Calculated properties

crystal  space group  functional  result
Zn$_{6}$Ga$_{12}$Sn  R$\bar{3}$m, no. 166  r2SCAN  ε″ (interband, 3 eV) 9.4; ε″ (interband, 5 eV) 2.3
Sr$_{2}$CaTi$_{3}$O$_{9}$  Pm, no. 6  r2SCAN  ΔE$_{f}$ -3.44 eV per atom
SrLaPd4  F-43m  r2SCAN  distance between nearest palladium atoms 2.77 Å; distance between the nearest lanthanum and palladium atoms 3.25 Å; distance between the nearest strontium and palladium atoms 3.25 Å
CsNbV$_{2}$O$_{8}$  P2$_{1}$/m, no. 11  r2SCAN  electron occupation of the 5p subshell per cesium atom 6.0; barycentre of the filled part of the Cs 5p band referenced to the valence band edge E$_{v}$ -5.64 eV; electron occupation of the 4d subshell per niobium atom 2.4; barycentre of the filled part of the Nb 4d band referenced to the valence band edge E$_{v}$ -3.59 eV; electron occupation of the 3d subshell per vanadium atom 2.9; barycentre of the filled part of the V 3d band referenced to the valence band edge E$_{v}$ -2.88 eV
K$_{2}$BaMo$_{2}$O$_{8}$  R$\bar{3}$m, no. 166  r2SCAN  electron occupation of the 3p subshell per potassium atom 6.0; barycentre of the filled part of the K 3p band referenced to the valence band edge E$_{v}$ -10.61 eV; electron occupation of the 5p subshell per barium atom 6.0; barycentre of the filled part of the Ba 5p band referenced to the valence band edge E$_{v}$ -9.83 eV; electron occupation of the 4d subshell per molybdenum atom 3.5; barycentre of the filled part of the Mo 4d band referenced to the valence band edge E$_{v}$ -3.09 eV
Li$_{6}$Sr$_{3}$Nb$_{2}$O$_{11}$  Pmma, no. 51  r2SCAN  average Bader volume of Li 3.0 Å3; average Bader volume of Sr 15.8 Å3; average Bader volume of Nb 9.6 Å3; average Bader volume of O 15.5 Å3
Cs$_{2}$OsCl$_{2}$F$_{4}$  Fmmm, no. 69  r2SCAN+rVV10  average Bader volume of Cs 34.1 Å3; average Bader volume of Os 12.3 Å3; average Bader volume of Cl 28.9 Å3; average Bader volume of F 15.3 Å3
SrTmSi$_{4}$N$_{7}$  P6$_{3}$mc, no. 186  r2SCAN  atomic volume 11.6 Å³ per atom